Calculated properties

DFT (r2SCAN) gives monoclinic Mg4Ag5Ga2 (C2/m, #12) a real part ε_1 of the complex permittivity for 633 nm light of -14 and an ε″(633 nm) of 21.
DFT (r2SCAN) predicts that Ca5ScZn6 (Cmmm) has a real part ε_1 of the complex permittivity for 633 nm light of -3.4 and an ε″(633 nm) of 9.3.
DFT (r2SCAN) predicts that orthorhombic La2Pd3Ga5 (Ibam, #72) has a real part ε_1 of the complex permittivity for 633 nm light of -3.1 and an ε″(633 nm) of 14.
DFT (r2SCAN) predicts that Heusler MgNi2Sb has a real part ε_1 of the complex permittivity for 633 nm light of 13 and an ε″(633 nm) of 28.
DFT (r2SCAN) predicts that orthorhombic AlIrO4 (Cmmm, #65) has a real part ε_1 of the complex permittivity for 633 nm light of 6.2 and an ε″(633 nm) of 2.5.
DFT (r2SCAN) gives orthorhombic CuGaAl2 (Cmcm, #63) a real part ε_1 of the complex permittivity for 633 nm light of -33 and an ε″(633 nm) of 35.
DFT (r2SCAN) gives orthorhombic ErPtGa (Pnma, #62) a real part ε_1 of the complex permittivity for 633 nm light of -1.5 and an ε″(633 nm) of 12.
DFT (r2SCAN) predicts that tetragonal La2Rh3ZnSi4 (P-4m2, #115) has a real part ε_1 of the complex permittivity for 633 nm light of -2.6 and an ε″(633 nm) of 12.
r2SCAN+rVV10 predicts that trigonal CaTi8S16 (P-3m1, #164) has a real part ε_1 of the complex permittivity for 633 nm light of 7.5 and an ε″(633 nm) of 11.
DFT (r2SCAN) gives tetragonal ordered LaNi2Sb1.5P0.5 (P-4m2, #115) a real part ε_1 of the complex permittivity for 633 nm light of 2.4 and an ε″(633 nm) of 17.
DFT (r2SCAN) predicts that Hf3ZrAl8 (R3m) has a real part ε_1 of the complex permittivity for 633 nm light of 5.0 and an ε″(633 nm) of 32.
DFT (r2SCAN) predicts that tetragonal NiRh2Ir (P4mm, #99) has a real part ε_1 of the complex permittivity for 633 nm light of -32 and an ε″(633 nm) of 32.
DFT (r2SCAN) gives monoclinic Pd8CuIn2 (C2/m, #12) a real part ε_1 of the complex permittivity for 633 nm light of -7.8 and an ε″(633 nm) of 18.
DFT (r2SCAN) gives trigonal NiIrSn2 (P-3m1, #164) a real part ε_1 of the complex permittivity for 633 nm light of -8.2 and an ε″(633 nm) of 14.
DFT (r2SCAN) predicts that tetragonal Ba2In4Ga3Ge (P-4m2, #115) has a real part ε_1 of the complex permittivity for 633 nm light of -1.4 and an ε″(633 nm) of 25.
DFT (r2SCAN) gives tetragonal TiV2Au (P4_2/mmc, #131) a real part ε_1 of the complex permittivity for 633 nm light of -1.2 and an ε″(633 nm) of 28.
DFT (r2SCAN) predicts that Ti2RhZn (P4/mmm) has a real part ε_1 of the complex permittivity for 633 nm light of -2.8 and an ε″(633 nm) of 20.
DFT (r2SCAN) predicts that rhombohedral NiPt (R-3m, #166) has a real part ε_1 of the complex permittivity for 633 nm light of -18 and an ε″(633 nm) of 25.
DFT (r2SCAN) gives trigonal Ca2Mg12Al7 (P-3, #147) a real part ε_1 of the complex permittivity for 633 nm light of -24 and an ε″(633 nm) of 32.
DFT (r2SCAN) predicts that Zr4IrBi2 (I4/mcm) has a real part ε_1 of the complex permittivity for 633 nm light of 6.4 and an ε″(633 nm) of 20.
DFT (r2SCAN) predicts that La2Ir3ZnGe4 (P-4m2) has a real part ε_1 of the complex permittivity for 633 nm light of -2.4 and an ε″(633 nm) of 12.
DFT (r2SCAN) predicts that tetragonal Cr5Ir (P4/mmm, #123) has a real part ε_1 of the complex permittivity for 633 nm light of 14 and an ε″(633 nm) of 31.
DFT (r2SCAN) predicts that trigonal Mg3ZrCu8 (P3m1, #156) has a real part ε_1 of the complex permittivity for 633 nm light of -14 and an ε″(633 nm) of 18.
DFT (r2SCAN) predicts that SrIr2CuGa4 (R-3m) has a real part ε_1 of the complex permittivity for 633 nm light of -6.5 and an ε″(633 nm) of 14.